Calculated properties

At the r2SCAN+rVV10 level, the OH/amorphous HfO2 adsorption system with a bare substrate (molecular adsorbate, areal density 0.84 nm⁻²) (remark: one small patch, and a learned potential made the glass) shows a length of the shortest adsorbate-to-surface O-Hf bond of 1.92 Å and a largest-magnitude change in O-H bond length on adsorption (signed) of -0.012 Å.